With a collision-limit estimate on ωB97M-V//PBE0-D3(BJ) with Lindemann falloff, we obtain for the gas-phase reaction Rh(EtCp)(chd) → Rh(EtCp) + chd (chd: 1,3-cyclohexadiene) (remark: not checked against measurements; unsure, as CCSD(T) disagrees; the products need a change of spin) a log₁₀ kub (s⁻¹), upper bound at T = 300 °C and p(N₂) = 100 Pa of -7.1. With a collision-limit estimate on PBE0-D3(BJ) with Lindemann falloff, we obtain for the gas-phase reaction Cu(P(CH3)3)Cp → Cu(P(CH3)3) + Cp (remark: not checked against measurements) a log₁₀ kub (s⁻¹), upper bound at T = 300 °C and p(N₂) = 100 Pa of -10.9. With a collision-limit estimate on PBE0-D3(BJ) with Lindemann falloff, we obtain for the gas-phase reaction Ir(acac)(cod) → Ir(cyclo[CH2CH2CHCHCH2CHCHCH])(acac) + H (acac: acetylacetonate, cod: 1,5-cyclooctadiene) (remark: not checked against measurements) a log₁₀ kub (s⁻¹), upper bound at T = 300 °C and p(N₂) = 100 Pa of -15.8. With a collision-limit estimate on r²SCAN-D4//PBE0-D3(BJ) with Lindemann falloff, we obtain for the gas-phase reaction CH3C(CH2)NC(CH3)NCCH2 → CH3C(CH2)NCCH3 + CH2CN (remark: not checked against measurements) a log₁₀ kub (s⁻¹), upper bound at T = 300 °C and p(N₂) = 100 Pa of -0.6. With a collision-limit estimate on r²SCAN-D4//PBE0-D3(BJ) with Lindemann falloff, we obtain for the gas-phase reaction BH2OC(CF3)(CHC(CF3)(O)) → BHOC(CF3)(CHC(CF3)(O)) + H (remark: not checked against measurements) a log₁₀ kub (s⁻¹), upper bound at T = 300 °C and p(N₂) = 100 Pa of -0.1. With transition-state theory on CCSD(T)//PBE0-D3(BJ) with Lindemann falloff, we obtain for the gas-phase reaction Al(CH2CHCH2)(C2H5)2 → AlH(CH2CHCH2)(C2H5) + C2H4 (remark: the same calculation in ωB97M-V missed its lab check on main-group rates; a bond opens before this saddle, over an unknown barrier) a log₁₀ kub (s⁻¹), upper bound at T = 300 °C and p(N₂) = 100 Pa of 0.5. Calculations on the gas-phase reaction Al(MeCp)Cl2 → Al(MeCp)Cl + Cl with a collision-limit estimate on r²SCAN-D4//PBE0-D3(BJ) with Lindemann falloff (remark: not checked against measurements) yield a log₁₀ kub (s⁻¹), upper bound at T = 300 °C and p(N₂) = 100 Pa of -25.4. With a collision-limit estimate on r²SCAN-D4//PBE0-D3(BJ) with Lindemann falloff, we obtain for the gas-phase reaction cyclo[CH(CH(CH3)2)CH2CH2CH(CH3)CH2CH2] → cyclo[CH(CH3)CH2CH2CH(CHCH3)CH2CH2] + CH3 (remark: not checked against measurements) a log₁₀ kub (s⁻¹), upper bound at T = 300 °C and p(N₂) = 100 Pa of -8.8. With a collision-limit estimate on ωB97M-V//PBE0-D3(BJ) with Lindemann falloff, we obtain for the gas-phase reaction Al(CH3CH(CH3)O)(CH3)2 → Al(CH3CHO)(CH3)2 + CH3 (remark: not checked against measurements) a log₁₀ kub (s⁻¹), upper bound at T = 300 °C and p(N₂) = 100 Pa of -12.8. Calculations on the gas-phase reaction CH2CCHCCH → CHCCHCCH + H with a collision-limit estimate on r²SCAN-D4//PBE0-D3(BJ) with Lindemann falloff (remark: not checked against measurements) yield a log₁₀ kub (s⁻¹), upper bound at T = 300 °C and p(N₂) = 100 Pa of -14.2. Calculations on the gas-phase reaction Rh(acac)(cod) → Rh(cyclo[CH2CH2CHCHCH2CHCHCH])(acac) + H (acac: acetylacetonate, cod: 1,5-cyclooctadiene) with a collision-limit estimate on r²SCAN-D4//PBE0-D3(BJ) with Lindemann falloff (remark: not checked against measurements) yield a log₁₀ kub (s⁻¹), upper bound at T = 300 °C and p(N₂) = 100 Pa of -14.4. With a collision-limit estimate on ωB97M(2)//PBE0-D3(BJ) with Lindemann falloff, we obtain for the gas-phase reaction Ru(PhEt)(chd) → Ru(PhEt) + chd (PhEt: ethylbenzene, chd: 1,3-cyclohexadiene) (remark: not checked against measurements; far from the other functionals; the products need a change of spin) a log₁₀ kub (s⁻¹), upper bound at T = 300 °C and p(N₂) = 100 Pa of -15.6. Calculations on the gas-phase reaction IrH(PF3)4 → Ir(PF3)4 + H with a collision-limit estimate on PBE0-D3(BJ) with Lindemann falloff (remark: not checked against measurements) yield a log₁₀ kub (s⁻¹), upper bound at T = 300 °C and p(N₂) = 100 Pa of -12.7. Calculations on the gas-phase reaction Ru(C6H6)(chd) → Ru(chd) + C6H6 (chd: 1,3-cyclohexadiene) with a collision-limit estimate on r²SCAN-D4//PBE0-D3(BJ) with Lindemann falloff (remark: not checked against measurements) yield a log₁₀ kub (s⁻¹), upper bound at T = 300 °C and p(N₂) = 100 Pa of -9.1. With a collision-limit estimate on ωB97M(2)//PBE0-D3(BJ) with Lindemann falloff, we obtain for the gas-phase reaction WO2F2 → WO2F + F (remark: not checked against measurements) a log₁₀ kub (s⁻¹), upper bound at T = 300 °C and p(N₂) = 100 Pa of -35.6. With a collision-limit estimate on ωB97M(2)//PBE0-D3(BJ) with Lindemann falloff, we obtain for the gas-phase reaction NbF5 → NbF4 + F (remark: not checked against measurements) a log₁₀ kub (s⁻¹), upper bound at T = 300 °C and p(N₂) = 100 Pa of -29.1.